{"compound": "zinc-blende GaAs", "space_group": "F-43m", "system": "N on As's site next to interstitial H, net spin 1 μB at charge 0 and 0 μB at charge -1, in a metastable form at charge 0", "method": "DFT-r2SCAN", "remark": "this method missed its lab check", "transition level above valence band (0/-1) [eV]": 0.55, "transition level below conduction band (0/-1) [eV]": 0.41}
{"compound": "rhombohedral LaAlO3", "space_group": "R-3c", "system": "substitutional Cu on the Al site (Cu_{Al}), net spin 1 μB at charge +1 and 2 μB at charge 0", "method": "DD-r2SCAN", "transition level above valence band (+1/0) [eV]": 0.36, "transition level below conduction band (+1/0) [eV]": 5.88}
{"compound": "monoclinic ZrO2", "space_group": "P21/c", "system": "C on O's site, on the O site with 3 Zr neighbours at a mean 2.09 Å, net spin 1 μB at charge +1 and 0 μB at charge 0, in a metastable form at charge 0", "method": "DFT-r2SCAN", "remark": "one charge is never the lowest (negative U); this method missed its lab check", "transition level above valence band (+1/0) [eV]": 2.74, "transition level below conduction band (+1/0) [eV]": 1.41}
{"compound": "wurtzite CdS", "space_group": "P63mc", "system": "substitutional Bi on the Cd site (Bi_{Cd})", "method": "HSE06 + a hydrogenic model with r2SCAN's band mass", "remark": "spin-orbit coupling matters here, and is left out", "transition level above valence band (+1/0) [eV]": 2.20, "transition level below conduction band (+1/0) [eV]": 0.03}
{"compound": "interstitial Ir solute atom in hydrogenated amorphous silicon carbonitride SiCN:H (21% H)", "system": "mean over cells' lowest sites", "method": "HSE06 on r2SCAN geometries", "remark": "not checked against measurements; the glass is a bond-switching model; the guest binds to a flaw of the glass in some cells; a charge between them is left out, as it didn't stay on the guest", "transition level above valence band (+1/-1) [eV]": 2.24}
{"compound": "quartz (SiO2)", "space_group": "P3221", "system": "C–vacancy defect pair (C_{Si}–V_{O}), net spin 1 μB at charge -1 and 0 μB at charge -2", "method": "DFT-HSE06", "remark": "it has rearranged away from the named sites", "transition level above valence band (-1/-2) [eV]": 7.53, "transition level below conduction band (-1/-2) [eV]": 0.29}
{"compound": "zircon-type ZrSiO4", "system": "substitutional Pb on the Si site (Pb_{Si})", "method": "DFT-HSE06", "remark": "spin-orbit coupling matters here, and is left out; the host's gap may be too narrow", "transition level above valence band (0/-2) [eV]": 4.13, "transition level below conduction band (0/-2) [eV]": 2.33}
{"compound": "zinc-blende ZnSe", "space_group": "F-43m", "system": "I on Se's site", "method": "DD-RSH-CAM + a hydrogenic model with r2SCAN's band mass", "remark": "this method missed its lab check", "transition level above valence band (+1/0) [eV]": 3.06, "transition level below conduction band (+1/0) [eV]": 0.02}
{"compound": "cubic CaF2", "system": "Co interstitial defect (Co_{i})", "method": "DFT-HSE06", "remark": "a lower state may be missing; less sure for a partly filled d or f shell; the carriers may be the host's own; a charge may not be stable; the host's gap may be too narrow; this method missed its lab check", "transition level above valence band (+3/+2) [eV]": 0.54, "transition level below conduction band (+3/+2) [eV]": 8.90}
{"compound": "beta-Ga2O3", "system": "substitutional Na on the Ga site (Na_{Ga}), on the Ga site with 6 O neighbours at a mean 2.00 Å, net spin 1 μB at charge -1 and 0 μB at charge -2", "method": "DD-r2SCAN", "transition level above valence band (-1/-2) [eV]": 2.24, "transition level below conduction band (-1/-2) [eV]": 3.31}
{"compound": "single Ni adatom on 4% biaxially tensile-strained freestanding monolayer 2H-WS2", "method": "dielectric-dependent range-separated hybrid r2SCAN", "remark": "such values missed their lab check", "transition level above valence band (+1/0) [eV]": 0.27, "transition level below conduction band (+1/0) [eV]": 1.64, "transition level relative to the vacuum level (+1/0) [eV]": -5.90}
{"compound": "cubic indium aluminum phosphide InAl3P4", "space_group": "P-43m", "system": "O interstitial defect (O_{i}), an ordered alloy", "method": "r2SCAN with HSE06 band edges", "remark": "a lower state may be missing; the host's gap may be too narrow", "transition level above valence band (0/-2) [eV]": 1.62, "transition level below conduction band (0/-2) [eV]": 0.78}
{"compound": "Ge-I", "system": "vacancy–H defect pair (V_{Ge}–H_{i}), in its lowest form at each charge", "method": "DFT-r2SCAN", "remark": "the spin is unsure", "transition level above valence band (0/-1) [eV]": 0.05, "pressure coefficient of the transition level's height above the valence band (0/-1) [meV/GPa]": 0, "pressure coefficient of the transition level's depth below the conduction band (0/-1) [meV/GPa]": 47}
{"compound": "Si2CN4", "space_group": "Aea2", "system": "W on C's site", "method": "G₀W₀@r2SCAN + r2SCAN relaxation energies", "remark": "spin-orbit coupling matters here, and is left out; less sure for a partly filled d or f shell; a charge may not be stable; an unsure finite-size correction; the carriers may be the host's own; the host's gap may be too narrow; not converged with the cell's size; not checked against measurements", "transition level above valence band (-3/-4) [eV]": 6.30}
{"compound": "triclinic Ge4SeS3", "space_group": "P-1", "system": "substitutional Au on the Ge site (Au_{Ge}), an ordered alloy, on the 2i site with 2 S + 1 Se neighbours at a mean 2.48 Å", "method": "r2SCAN+rVV10 with HSE06 band edges", "remark": "spin-orbit coupling matters here, and is left out; less sure for a partly filled d or f shell; may be too deep; this method missed its lab check", "transition level above valence band (-1/-3) [eV]": 1.12, "transition level below conduction band (-1/-3) [eV]": 0.50}
{"compound": "alpha-Al2O3", "space_group": "R-3c", "system": "Sc on Al's site, in its lowest form at each charge", "method": "HSEsol", "remark": "not checked against measurements", "transition level above valence band (0/-1) [eV]": 7.74, "pressure coefficient of the transition level's height above the valence band (0/-1) [meV/GPa]": 17, "pressure coefficient of the transition level's depth below the conduction band (0/-1) [meV/GPa]": 33}